DFT results

Compound; Space group; Functional; Result
orthorhombic Fe2CoH; Immm; DFT (r2SCAN); energy of formation 0.03 eV per atom
Rb2MgMnF6; P4/mmm; r²SCAN+U; net moment 0.00 μB per atom
monoclinic Ca2BeF6; C2/c; DFT (PBE); net moment 0.00 μB per atom
orthorhombic NaSi2N3; Cmc21; hybrid DFT (HSE06); calculated band gap 5.76 eV